We ran DFT-r2SCAN on Ru₆TiGe₆ (P6/mmm) and found that its net magnetization is 0.30 μB/atom.

When Sr2MnO3 (C2/c) (+2% biaxial strain in the (001) plane) is calculated with DFT-r2SCAN (remark: not the ground state), the net magnetization is 0.83 μB/atom.

When Re3S3Se2Te (P3m1) is calculated with rev-vdW-DF2+SOC, the net magnetization is 0.03 μB/atom.

We ran DFT-r2SCAN on Gd2CuPtAl8Ge4 (C2/m) and found that its net magnetization is 0.89 μB/atom.

When NiPt₈ (I4/mmm) is calculated with DFT-HSE06, the net magnetization is 0.46 μB/atom.

When CsReCl6 (R-3m) is calculated with TPSS, the net magnetization is 0.25 μB/atom.

When VTiAs (P-62m) (in the unit cell of TiCrAs) is calculated with MS-B86bl, the net magnetization is 0.41 μB/atom.

When CsCrTe2 (R3m) (+1% biaxial strain in the (0001) plane) is calculated with AK13, the net magnetization is 0.75 μB/atom.

We ran DFT-r2SCAN on ReU₃O₁₂ (Im-3m) (+2.25% isotropic strain within the (110) plane) and found that its net magnetization is 0.06 μB/atom.

We ran DFT (LDA) on YTiCl6 (Fm-3m) and found that its net magnetization is 0.12 μB/atom.

We ran HSE12s on CuAgIrCo (Pmm2) (remark: doubtful: it relaxed to a cell whose proportions differ from the given one's by over 8%) and found that its net magnetization is 0.87 μB/atom.

When FeCu2 (Fmmm) (+0.75% biaxial strain in the (001) plane) is calculated with GAM (remark: not the ground state), the net magnetization is 0.00 μB/atom.

We ran PBEsol+SOC on Mn₃As (P6₃22) (remark: not the ground state) and found that its net magnetization is 1.44 μB/atom.

We ran DFT-PBEsol on Ni₂Co₃Y (P6/mmm) (moments aligned in the same direction) and found that its net magnetization is 0.77 μB/atom.

When CoIrLu₂ (P4/mmm) is calculated with DFT-PBEsol, the net magnetization is 0.09 μB/atom.

When double perovskite Mn₂NdBaO₆ is calculated with DFT-PBEsol, the net magnetization is 1.00 μB/atom.